Simulation summary

crystal  system  functional  remark  result
clean W(110)  reaction benzotriazole → C6H5N3* (with its ring open), supercell area 1.13 nm², p_gas = 10 Pa  transition-state theory on optB88-vdW//r2SCAN+rVV10  r2SCAN+rVV10 missed its lab check on sticking probabilities  log10(net TOF / s⁻¹) at 150 °C, without competing reactions 4.4; log10(net TOF / s⁻¹) at 250 °C, without competing reactions 4.3; log10(net TOF / s⁻¹) at 350 °C, without competing reactions 4.3; log10(net TOF / s⁻¹) at 450 °C, without competing reactions 4.3
wurtzite CoO(0001) with 5.7 bridging OH per nm² (a model of cobalt's native oxide)  reaction MoCl5 → MoCl4* + Cl* at a full inhibitor layer of aniline (bound by aniline + OH* → C6H6N* + H2O; 3.6 per nm²), 1.40 nm² cell, gas at 10 Pa  transition-state theory on optB88-vdW//r2SCAN+rVV10  not checked against measurements; from a constrained structure, not a true saddle; its electronic state is in doubt; other bonds change too; the adsorbed precursor is ionized, so this holds only at about one per cell; the product can fall back, so it assumes a further step that takes 1 s; the rate leaves out the wait in a deeper state, so may be far too fast; the top may be a constrained point on the way into the layer; this method nearly closes the oxide's gap; with estimated vibrations  log10(net TOF / s⁻¹) at 250 °C, without competing reactions 4.1; log10(net TOF / s⁻¹) at 400 °C, without competing reactions 4.0; log10(net TOF / s⁻¹) at 550 °C, without competing reactions 2.2
clean Ru(0001)  reaction RuO4 → RuO3* + O* at a full inhibitor layer of N,N-dimethylaniline (bound by PhNMe2 → C8H10N* + ½ H2; 1.9 per nm²), less one molecule per cell,, supercell area 1.57 nm², p_gas = 10 Pa  transition-state theory on rev-vdW-DF2//r2SCAN+rVV10  not checked against measurements; an unconfirmed saddle; its electronic state is in doubt; with estimated vibrations  log10(net TOF / s⁻¹) at 150 °C, without competing reactions 4.3; log10(net TOF / s⁻¹) at 250 °C, without competing reactions 4.3; log10(net TOF / s⁻¹) at 350 °C, without competing reactions 4.2
clean Pt(111)  reaction Hf(NMe2)4 → C8H23HfN4* + H* (by C-H scission; Hf(NMe2)4 = tetrakis(dimethylamido)hafnium) at a full inhibitor layer of bis(dimethylamino)dimethylsilane (bound by SiMe2(NMe2)2 → SiC6H17N2* + ½ H2; 1.2 per nm²), less one molecule per cell,, supercell area 1.67 nm², p_gas = 10 Pa  transition-state theory on rev-vdW-DF2//r2SCAN+rVV10  not checked against measurements; assumes that the H is carried off; with estimated vibrations  log10(net TOF / s⁻¹) at 150 °C, without competing reactions 1.6; log10(net TOF / s⁻¹) at 250 °C, without competing reactions 3.6; log10(net TOF / s⁻¹) at 350 °C, without competing reactions 4.0